Simulation summary

At the r2SCAN+rVV10 level, Mn replacing Nb in TaNbC2 (P-6m2) (1 in 8) shows a DOS within ~0.4 eV of EF of 0.349 states/eV per atom, a degree of spin polarisation around EF of 1.67 %, a total spin magnetic moment of the cell of 4.428 Bohr magnetons and a largest single-site spin moment (m_max) of 3.499 Bohr magnetons.
According to r²SCAN, VAu2 (Cmcm) has a DOS within ~0.4 eV of EF of 0.691 states/eV per atom, a degree of spin polarisation around EF of 54.26 % and a largest single-site spin moment (m_max) of 1.955 Bohr magnetons.
According to r²SCAN, Zn substituting for Mg (4-fold site) in Ba2Mg3In4Al (C222) (1 in 9) has a DOS within ~0.4 eV of EF of 0.417 states/eV per atom.
According to GGA-PBEsol, a neutral Sn vacancy in Zr5Sn3S (P63/mcm) (36-atom cell, from the pure elements) has a ΔEf of 3.90 eV.
At the GGA-PBEsol level, the orthorhombic ZnGeN2 (010) surface (Pna21) (12.8 Å film) shows an avg. NN distance rNN of 1.881 Å, a film thickness measured between the outermost atomic centers of 11.61 Å and a shortest nearest-neighbor distance of 1.778 Å.
At the GGA-PBEsol level, TiSnSi2O8 (Pmmm) shows an electron effective mass of 0.88 m₀.
At the r²SCAN level, the Ni3Sb (100) surface (I4/mmm) (9.2 Å film) shows an avg. NN distance rNN of 2.512 Å, a film thickness measured between the outermost atomic centers of 7.627 Å and a shortest nearest-neighbor distance of 2.449 Å.
According to r²SCAN, a neutral Zn vacancy in CdZn2S3 (Imm2) (30-atom cell) (remark: doubtful: the moment doesn't fit the electron count, so bands are partly filled on this k-mesh) has a total spin magnetic moment of the cell of 1.203 Bohr magnetons and a largest single-site spin moment (m_max) of 0.214 Bohr magnetons.
At the r²SCAN level, Pd replacing Al in Mn2CoAl (F-43m) (1 in 8) (remark: doubtful: the moment doesn't fit the electron count, so bands are partly filled on this k-mesh) shows a total spin magnetic moment of the cell of 61.65 Bohr magnetons and a largest single-site spin moment (m_max) of 3.551 Bohr magnetons.
According to PET-OMAD-S (machine-learned potential), Sb replacing Ge in LaYGeSe (R3m) (1 in 7) has a substitution energy of -0.68 eV.
According to HSE, the Zr3GeO (100) surface (Cmcm) (5.3 Å film) has a DOS within ~0.2 eV of EF of 0.389 states/eV per atom.
At the r²SCAN level, the BaPt2In (10-10) surface (P63/mmc) (4.0 Å film) (remark: doubtful) shows a DOS within ~0.2 eV of EF of 0.757 states/eV per atom.
At the MACE-MPA-0+D3(BJ) (machine-learned potential) level, SrCa2O3 (P-3m1) shows an average volume per atom of 14.8 A^3/atom.
According to HSE, a (10-10)-oriented film of HfNbCSn (about 8 Å thick, with Al for the outermost Sn) has a DOS within ~0.2 eV of EF of 0.563 states/eV per atom.
At the HSE level, LaZnSi (P63/mmc) (remark: doubtful: it includes the strain energy of another functional's geometry) shows a ΔHf of -0.71 eV/atom.
According to GGA-PBEsol, a neutral W vacancy defect in Be12W (I4/mmm) (52-atom cell) has a DOS within ~0.4 eV of EF of 0.167 states/eV per atom.